DFT results

According to DFT (PBE), ordered Si0.75Ge0.25C (P-43m, no. 215) has a cell volume per atom of 10.9 Å3/atom. At the DFT (PBE) level, TiHfPbSrO6 (I-4, no. 82) shows a ΔH_f of -2.86 eV per atom. At the LDA (VWN) level, the SnNiAg2 (100) surface (P4/nmm, no. 129) (8.3 Å thick film) (remark: doubtful: it includes the strain energy of another functional's geometry) shows a surface energy per unit area of 1.24 J/m². At the DFT (PBE) level, TiTa (Pm-3m, no. 221) shows a cell volume per atom of 17.5 Å3/atom. According to HSE06 hybrid DFT, Zn2CdCaO4 (Amm2, no. 38) has a theoretical E_g of 2.35 eV. According to LDA+SOC, ordered W0.5Mo0.5Se2 (P-6m2, no. 187) has a polycrystalline shear modulus in the Voigt-Reuss-Hill approximation of 41.54 GPa, a modulus of elasticity (Hill average) of 99.19 GPa, an elastic tensor component C11 of 202.8 GPa, an elastic tensor component C12 of 42.20 GPa, an elastic tensor component C13 of 12.87 GPa and an elastic tensor component C33 of 52.56 GPa. According to DFT (PBE), the (10-10) surface of L11 PtCu (R-3m) (6.3 Å film) has a workfunction of 5.13 eV. According to optB88-vdW, a sheet of ScTaS6 (Pm) (1 layer) (remark: doubtful) has a workfunction of 4.38 eV. At the r2SCAN meta-GGA level, Al2InScS6 (R3, no. 146) shows a theoretical largest energy gap near the Fermi level of 2.359 eV and a theoretical energy of the lowest unoccupied state relative to the highest occupied state of 2.359 eV. According to DFT-LDA, a Nb substitutional on Si (Nb_Si) in γ-iron orthosilicate (Fd-3m, no. 227) (1-in-4 replacement) has a density of states within about 0.4 eV of the Fermi energy of 0.365 states/eV per atom, a spin polarisation near the Fermi level of -91.23 %, a net spin magnetic moment per cell of 31 μ_B and a maximum site-projected spin moment of 3.425 μ_B. According to DFT (PBE), the copper chromium disulfide (11-20) surface (R3m, no. 160) (3.5 Å thick film) has a surface energy per unit area of 0.40 J/m². At the PBE+D3 level, the Ge3Si2C (100) surface (Imm2, no. 44) (5.4 Å thick film) (remark: doubtful) shows a density of states within about 0.2 eV of the Fermi energy of 0.304 states/eV per atom. According to MACE-MPA-0 (machine-learned potential), In2CS (P3m1, no. 156) (remark: without LO-TO splitting) has a highest Γ-point phonon frequency of 445 1/cm. According to PET-MAD-S 1.6 (machine-learned potential), ordered Ga0.25Al0.75N (P3m1, no. 156) has a cell volume per atom of 10.7 Å3/atom. At the DFT-LDA level, a neutral In monovacancy (V_In) in indium antimonide (P3m1, no. 156) (36 atoms per supercell) (remark: doubtful) shows a net spin magnetic moment per cell of 0.001 μ_B and a maximum site-projected spin moment of 0.000 μ_B. According to DFT (PBE), the 3C-silicon carbide (110) surface (7.7 Å thick hydrogen-passivated film) has an E_vac − E_VBM of 5.13 eV.